Calculated properties

crystal, space group, case, method, remark, smallest-magnitude principal value of the ¹¹¹Cd hyperfine tensor [MHz], principal component of the ¹¹¹Cd A tensor intermediate in absolute value [MHz], cadmium-111 principal hyperfine constant largest in magnitude [MHz]
bixbyite In2O3, Ia-3, "Cd on In's site, charge +1, spin 1, on the In site with 6 O at a mean 2.19 Å, about C2 symmetry, nucleus: Cd with 6 O at 2.15 to 2.36 Å, part of the defect, 2.34 Å from the atom with the most spin", hybrid DFT (HSE06), "a lower, rearranged state exists; the isotropic part lacks core polarization", 377, 393, 410